First-principles data

When Th diffusion along the coincidence interface of Ir(111) with TiN(001) (16:11 surface unit cells, twist angle 4.3°, in-plane strain in TiN of 3.6% and 0.3%) is calculated with DFT-PBEsol (remark: the same calculation in r2SCAN missed its lab check; an idealized interface), the energy of the substitutional Th above the most stable state of Th there is 0.00 eV and the energy of the pair of substitutional Th and a vacancy on Ir sites above the most stable state of Th there is 0.56 eV.